Compound; Symmetry; System; Functional; Remark; Result
monoclinic HfO2; P21/c; interstitial B, net spin 1 μB at charge 0 and 0 μB at charge -1; HISS; "one charge is never the lowest (negative U); one vibration describes it poorly; such barriers missed their lab check, and real ones can be far lower"; "classical activation energy for electron capture at charge 0, from the CC diagram 0.03 eV; Marcus activation energy for electron capture by the defect in charge state 0 0.02 eV"
GaAs (001) (clean, c(4x4) beta reconstruction); -; reaction H2(g) → H* + H* (dissociative adsorption) at the two atoms of one dimer (bare As and bare As), dimer at the centre of its block, simulation cell of 1.28 nm²; RPBE//r2SCAN+rVV10; not checked against measurements; binding energy before reaction (negative if bound) 0.03 eV
cubic Mo; Im-3m; (112)[11-1] shear loading, all other σij = 0; DFT-r2SCAN; past the first instability in r2SCAN; "shear component of the Cauchy stress at an imposed shear strain of 28% 20.7 GPa; shear component of the Cauchy stress at an imposed shear strain of 31.5% 21.7 GPa; shear component of the Cauchy stress at an imposed shear strain of 35% 22.4 GPa; shear component of the Cauchy stress at an imposed shear strain of 38.5% 22.2 GPa; shear component of the Cauchy stress at an imposed shear strain of 42% 20.1 GPa"
reaction Rh(cyclo[CH2CH2CHCHCH2CHCHCH])(EtCp)* → Rh(EtCp)* + cyclo[CH2CH2CHCHCH2CHCHCH]* on Rh(211); -; -; harmonic transition-state theory on r2SCAN+rVV10//rev-vdW-DF2; "the same calculation in rev-vdW-DF2 missed its lab check on barriers; close to its periodic image, so may depend on the cell's size; the barrier may be far too high, as the path may not begin at the reactant's lowest pose; the slab's lower magnetic state isn't used"; "log10 of the forward rate constant in s⁻¹ at 200 °C 4.3; log10 of the forward rate constant in s⁻¹ at 300 °C 5.9; log10 of the forward rate constant in s⁻¹ at 400 °C 7.0; lg(k_rev/s⁻¹) at 300 °C, site-normalised, unit coverages -3.4"
ZnInGaO4; R3m; W on Ga's site, with the pure elements as reservoirs; DFT-HSE06; "a hybrid suits this metal reservoir poorly; not checked against measurements"; "defect formation energy E^f for a mid-gap Fermi level -0.49 eV; stable charge state q at midgap EF 3 e; energy of formation for net charge +3 with the electron chemical potential at the VBM -5.04 eV; energy of formation for net charge +2 with the electron chemical potential at the VBM -2.96 eV; energy of formation for net charge +1 with the electron chemical potential at the VBM -0.04 eV"
alpha-Al2O3; R-3c; interstitial Ru, charge -2; DFT-r2SCAN; -; "Bader partial charge q on one oxygen atom lying 1.0 Å from the defect center -1.55 e; Bader partial charge q on one aluminum atom lying 1.8 Å from the defect center 2.41 e; Bader partial charge q on one aluminum atom lying 2.0 Å from the defect center 2.43 e; Bader partial charge q on one aluminum atom lying 2.1 Å from the defect center 2.47 e; Bader partial charge q on one aluminum atom lying 2.5 Å from the defect center 2.38 e; Bader partial charge q on one oxygen atom lying 2.6 Å from the defect center -1.68 e"
cubic AlNi3; Pm-3m; F_{i}, energetically preferred site, F with 1 Al and 3 Ni neighbors, HF as the F source, H2 released; PBEsol on rescaled r2SCAN geometries; "not checked against measurements; run without spin, though r2SCAN would give the crystal moments"; "dissolution energy neglecting zero-point vibrations 3.84 eV; zero-point-corrected dissolution energy (zero-point term from r²SCAN) 3.81 eV"
BuPO3H2 adsorbed on bare Cu(111); -; adsorbed as the whole molecule, 0.67 per square nanometre; vdW-DF2; the same calculation in r2SCAN+rVV10 missed its lab check; ΔE_ads (negative means binding) -0.82 eV
SiH2N(CH3)2(ads) → N(CH3)2(ads) + SiH2(ads) on C49-TiSi2(021) (Si termination, a < c < b); -; -; harmonic transition-state theory on RPBE//rev-vdW-DF2; no saddle was found on the path; "log10 of the forward rate constant in s⁻¹ at 200 °C 12.4; log10 of the forward rate constant in s⁻¹ at 300 °C 12.9; log10 of the forward rate constant in s⁻¹ at 400 °C 13.1; lg(k_rev/s⁻¹) at 300 °C, site-normalised, unit coverages 9.9"
slab model of the tetragonal ZrO2 (101) surface (P42/nmc, free-standing, 8 cation layers); -; planes indexed using lattice constants 3.6, 3.6, 5.2 Å, after adsorption of 4 H2O on each face of the 45 Å² cell; LDA on r2SCAN+rVV10 geometries; not checked against measurements; "excess energy over the bulk monoclinic (P21/c) polymorph and free H2O molecules at 0 K -59.1 meV per cation; bulk energy of the parent phase with respect to monoclinic P21/c bulk 54.7 meV per cation"
gaseous AlBrI2; -; name: bromodiiodoaluminium; ωB97X-D3(BJ); -; "harmonic frequency 1 of 6 (lowest to highest) 68 cm^-1; harmonic frequency 2 of 6 (lowest to highest) 77 cm^-1; harmonic frequency 3 of 6 (lowest to highest) 157 cm^-1; harmonic frequency 4 of 6 (lowest to highest) 193 cm^-1; harmonic frequency 5 of 6 (lowest to highest) 468 cm^-1; harmonic frequency 6 of 6 (lowest to highest) 501 cm^-1"
surface reaction MoBr4(ads) + SiI3(ads) → MoBr3(ads) + SiBrI3(ads) on Si-terminated tetragonal MoSi2(112); -; -; harmonic transition-state theory on r2SCAN+rVV10//rev-vdW-DF2; "the same calculation in rev-vdW-DF2 missed its lab check on barriers; close to its periodic image, so may depend on the cell's size; the path may rise further; only an estimate, as no saddle converged"; "log10 of the forward rate constant in s⁻¹ at 200 °C, per site at unit coverages -6.2; log10 of the forward rate constant in s⁻¹ at 300 °C, per site at unit coverages -2.9; log10 of the forward rate constant in s⁻¹ at 400 °C, per site at unit coverages -0.6; lg(k_rev/s⁻¹) at 300 °C, site-normalised, unit coverages -5.7"
rutile-type TiO2–GeO2 superlattice with (100) interfaces; -; 1/3 cation-layer stacking, stress-free; DFT (LDA); not checked against measurements; ΔE relative to 0.25 TiO2 (rutile) + 0.75 GeO2 (rutile) 5.0 meV per formula unit
a free-standing (011) film of 8 cation layers cut from polar orthorhombic (Pca21) Hf0.5Zr0.5O2; -; polar axis c, Hf and Zr in alternate planes, with 3 NH3 taken up on each face per 37 Å² cell; PBEsol on r2SCAN+rVV10 geometries; not checked against measurements; bulk energy of the parent phase with respect to monoclinic P21/c bulk 55.2 meV per cation
H* + RuCl4* → HCl* + RuCl3* on Al-terminated RuAl(100); -; -; RPBE//rev-vdW-DF2; only an estimate, as no saddle converged; ETS − EIS, with the reactants adsorbed separately as the initial state 2.56 eV
fluorinated β-Ga2O3(010) with 11.6 F/nm²; -; reaction Ga* + 3 F* + 3 CH3SH(g) → Ga vacancy + Ga(SCH3)3(g) + 3 HF(g) at a top Ga atom (originally bonded to 3 F and 2 O), A = 1.37 nm² per surface cell; ωB97M-V//r2SCAN+rVV10; "r2SCAN+rVV10 missed its lab check on which materials etch; the surface is metastable, as it has a lower form"; total reaction energy per atom removed 4.47 eV